- BiSbTe2Br2 in Pm: LDA (remark: doubtful: it includes the strain energy of another functional's geometry) energy of mixing from SbTeBr and BiTeBr in the P21/m structure 1.865 meV/atom